Calculated properties

Task: estimate the r²SCAN shifted to the HSE06 gap result for LaGaTeO6 [P-31c, #163].
Answer: refractive index in the long-wavelength limit 1.87, ε∞ 3.48, refractive index at 589 nm 1.89, long-wavelength Δn 0.008, 589 nm birefringence 0.008 and Abbe number (νd) 48

Task: estimate the r²SCAN+U shifted to the HSE06 gap result for BaAlUO5 [C2/c, #15].
Answer: refractive index in the long-wavelength limit 1.87, ε∞ 3.50, refractive index at 589 nm 1.91, long-wavelength Δn 0.039, 589 nm birefringence 0.042 and Abbe number (νd) 37

Task: estimate the r²SCAN+U+rVV10 shifted to the HSE06 gap result for KLi2MnBr6 [P-1, #2].
Answer: refractive index in the long-wavelength limit 1.98, ε∞ 3.94, refractive index at 589 nm 1.81, long-wavelength Δn 0.425, 589 nm birefringence 0.238 and E_onset (direct absorption, α = 1/μm) 1.34 eV

Q: What does r²SCAN shifted to the HSE06 gap give for Sr2Cu2CoO2S2 [I4/mmm]?
A: The refractive index in the long-wavelength limit is 2.39, the ε∞ is 5.72, the refractive index at 589 nm is 2.53, the long-wavelength Δn is 0.009, the 589 nm birefringence is 0.009 and the E_onset (direct absorption, α = 1/μm) is 2.72 eV.